We ran DFT (r2SCAN) on Cu8SF6 (R-3, no. 148) and found that its density is 6.027 g/cm³, its mean distance to the nearest neighbour is 1.987 Å, its lattice constant a is 7.857 Å, its lattice constant c is 10.12 Å and its mean distance from the Cu site to its first shell of neighbours is 2.178 Å.

When InB7P6As2 (P3m1) (+0.8% biaxial strain in the (0001) plane) is calculated with SCAN, the density of states within about 0.4 eV of the Fermi level is 0.107 states/eV per atom.

When Ga2Al4As3Sb3 (P3m1, no. 156) is calculated with r2SCAN+rVV10, the energy of formation is -0.32 eV per atom.

When Fr2TeCl6 (Fm-3m) (+2.4% biaxial strain in the (110) plane) is calculated with DFT-PBEsol (remark: doubtful), the hole mass (harmonic mean over directions) is 2.306 m_e.